* CaMn2O5 in Pmmn, +3% uniaxial strain along [001]: AM05 total magnetic moment per atom 0.00 Bohr magnetons per atom
* V₂MoSe₂Te₄ in P3m1, no. 156: r2SCAN+rVV10 total magnetic moment per atom 0.22 Bohr magnetons per atom
* VTe₅ in Cmcm, no. 63: rVV10 total magnetic moment per atom 0.17 Bohr magnetons per atom
* manganese metagermanate in C2/c, no. 15, spins ferromagnetic: PBEsol+U total magnetic moment per atom 1.00 Bohr magnetons per atom
* TiCo₅ in F4̄3m, no. 216: mTASK (remark: doubtful) total magnetic moment per atom 1.29 Bohr magnetons per atom
* Cu2MnHfS4 in I-42m, -1% biaxial strain in the (010) plane: LC-ωPBE total magnetic moment per atom 0.00 Bohr magnetons per atom
* BaCr2O5 in Pmmn, +4.5% uniaxial strain along [001]: DFT-LDA total magnetic moment per atom 0.00 Bohr magnetons per atom
* Gd₃Pt₂In₃ in P6̄2m, no. 189: GGA-PBEsol total magnetic moment per atom 2.66 Bohr magnetons per atom